r2SCAN+rVV10 run on Bi2Mg8Te5 (space group P3m1), (11-21) surface finished: surface energy = 0.49 J/m2